Calculated properties

| Crystal | Space group | Case | Functional | Remark | Formation enthalpy [eV] |
|---|---|---|---|---|---|
| Ba2 Ga1 Pt1 | #160 | neutral gallium vacancy defect (VGa), pure-element reservoirs, 28-atom supercell | r2SCAN | - | 1.00 |
| V3Pd4 | P6/mmm | neutral Pd vacancy (14-fold site), 28-atom cell, Pd-rich | HSE06 | doubtful: it includes the strain energy of another functional's geometry | 2.40 |